Crystal	Symmetry	Theory	Hydrostatic pressure coefficient of the energy gap [meV/GPa]	Calculated dE_g/d ln V [eV]	Calculated V(∂Eg^dir/∂V) [eV]	Bulk modulus [GPa]
triclinic C₂₆H₈F₂N₄S₄	P1̄	r2SCAN+rVV10	12.8	-0.19	-0.19	14.7